First-principles data

1. IrPtGeSi (Pmc2_1): HSE06 average DOS within approximately ±0.2 eV of the Fermi level 0.105 states/eV per atom
2. Rb2AuBr (Cmcm): CAM-B3LYP mean atomic volume 41.5 Å³ per atom
3. AgTlTe (Cmcm): PBEsol (remark: doubtful: the gap is so narrow that the bands may be inverted) effective mass of electrons 0.07 mₑ
4. Ba2AuSb (Fm-3m): TASK calculated bandgap energy 1.48 eV